We ran r²SCAN+rVV10 on Pd4SnSb12 (Im-3) and found that its cell volume per atom is 25 A^3/atom.
When La4AlSn3 (Pmm2) is calculated with r²SCAN, the cell volume per atom is 32 A^3/atom.
When Al2Ga2ScLa (P-3m1) is calculated with r²SCAN, the cell volume per atom is 21 A^3/atom.
We ran r²SCAN on Sn2NiY (Cmcm) and found that its cell volume per atom is 22 A^3/atom.
We ran r²SCAN+rVV10 on C16H14O6 (Pba2) and found that its cell volume per atom is 9 A^3/atom.
When RhPd2Se2 (Ibam) is calculated with r²SCAN, the cell volume per atom is 17 A^3/atom.
When NpGdO5 (C2/c) is calculated with r²SCAN, the cell volume per atom is 16 A^3/atom.
When Zn9Ni3Sr (C2/m) is calculated with r²SCAN, the cell volume per atom is 15 A^3/atom.
When C18H16O4 (P-1) is calculated with r²SCAN+rVV10, the cell volume per atom is 9 A^3/atom.
When Sn4Co5Zr18 (Pm) is calculated with r²SCAN, the cell volume per atom is 21 A^3/atom.
When Pt2OsLa6Cl3 (C2/m) is calculated with r²SCAN+rVV10, the cell volume per atom is 28 A^3/atom.
When RuMgY (P21/c) is calculated with r²SCAN, the cell volume per atom is 22 A^3/atom.
When Fe2CuI6Br2 (P-1) is calculated with r²SCAN+U+rVV10, the cell volume per atom is 38 A^3/atom.
We ran r²SCAN on CuNi3Sr2Ge2 (P3m1) and found that its cell volume per atom is 19 A^3/atom.
We ran r²SCAN on Ca2CoSn2 (C2/m) and found that its cell volume per atom is 25 A^3/atom.
We ran r²SCAN+U on ScCrO4 (C2221) and found that its cell volume per atom is 13 A^3/atom.
We ran r²SCAN+U on Mn2P3O12 (R-3) and found that its cell volume per atom is 12 A^3/atom.
When RhPbAg2Cl8 (P-1) is calculated with r²SCAN+rVV10, the cell volume per atom is 24 A^3/atom.
When La3SbS5Cl2 (Cc) is calculated with r²SCAN+rVV10, the cell volume per atom is 25 A^3/atom.
When Y2Pt4Zn3Al (P-4m2) is calculated with r²SCAN, the cell volume per atom is 18 A^3/atom.
When CuZnAl (Pnma) is calculated with r²SCAN, the cell volume per atom is 15 A^3/atom.
We ran r²SCAN on Pd4In3Al (R3) and found that its cell volume per atom is 17 A^3/atom.
We ran r²SCAN on Cd4Pd13Ce6 (Im-3m) and found that its cell volume per atom is 21 A^3/atom.
We ran r²SCAN+U on FeBaBP2O9 (P-1) and found that its cell volume per atom is 12 A^3/atom.